Relaxed structures from a DFT study of the gas-phase oxidative addition NbCp(CO)3 + SiH2Cl2 → NbH(SiHCl2)Cp(CO)3

They can include metastable forms and fragments. Learned potentials proposed many of the starting structures.

A free molecule (8 C, 2 Cl, 7 H, 1 Nb, 3 O and 1 Si atoms, singlet), relaxed in ωB97X-D3(BJ):
22
pbc="F F F"
Nb 0.277 -0.481 0.153
C 0.664 1.851 0.519
H 1.479 2.378 0.022
C -0.66 1.724 0.018
H -1.037 2.151 -0.91
C -1.412 0.971 0.961
H -2.465 0.713 0.86
C -0.554 0.633 2.052
H -0.844 0.094 2.953
C 0.738 1.18 1.773
H 1.613 1.126 2.419
C 2.068 -0.353 -0.968
O 3.015 -0.305 -1.597
C -1.288 -1.896 0.089
O -2.124 -2.667 0.018
C 1.287 -1.823 1.434
O 1.829 -2.543 2.133
Cl 0.302 1.157 -3.398
Si -0.562 -0.386 -2.283
H -0.422 -1.563 -3.173
Cl -2.61 0.036 -2.382
H 0.707 -1.998 -0.694

An intermediate (8 C, 2 Cl, 7 H, 1 Nb, 3 O and 1 Si atoms, singlet), relaxed in ωB97X-D3(BJ):
22
pbc="F F F"
Nb 0.376 -0.393 -0.019
C -0.81 -0.544 2.081
H -0.849 -1.479 2.641
C 0.18 0.469 2.222
H 1.024 0.446 2.911
C -0.133 1.517 1.316
H 0.418 2.447 1.186
C -1.325 1.15 0.618
H -1.869 1.771 -0.091
C -1.741 -0.126 1.095
H -2.624 -0.674 0.767
C -0.11 -1.608 -1.639
O -0.395 -2.313 -2.5
C 2.447 -0.266 0.084
O 3.582 -0.14 0.157
C 0.973 -2.395 0.287
O 1.301 -3.477 0.451
Cl 0.07 2.927 -2.012
Si -0.158 0.876 -2.21
H 1.295 0.635 -1.185
H 0.527 0.499 -3.46
Cl -2.177 0.678 -2.7

The reactants' complex (8 C, 2 Cl, 7 H, 1 Nb, 3 O and 1 Si atoms, singlet), relaxed in ωB97X-D3(BJ):
22
pbc="F F F"
Nb -0.001 -0.502 0.456
C -0.931 1.749 0.186
H -1.502 2.029 -0.7
C -1.467 1.177 1.371
H -2.52 0.988 1.573
C -0.379 0.941 2.264
H -0.458 0.551 3.278
C 0.821 1.368 1.617
H 1.821 1.359 2.049
C 0.473 1.869 0.33
H 1.16 2.284 -0.407
C 1.65 -1.08 -0.648
O 2.635 -1.35 -1.185
C 1.167 -1.661 1.673
O 1.83 -2.308 2.36
C -1.165 -2.142 0.997
O -1.806 -3.02 1.371
Cl 0.408 1.394 -3.298
Si -0.206 -0.534 -3.439
H -1.082 -0.681 -4.614
H 0.945 -1.445 -3.431
Cl -1.393 -0.987 -1.803
